SiO2 on (1-100) 4H-SiC, Si atom (bonded to 3 O at 1.66 to 1.71 Å and 1 Si at 2.48 Å; 1.3 Å from the defect's centre; 5.4 Å into the amorphous SiO2 from the interface) at an O vacancy (charge 0; 5.4 Å into the amorphous SiO2 from the interface) in a stack by HSE06 (remark: one small model of the interface) → ground-state Si partial charge from intrinsic atomic orbitals 1.42 e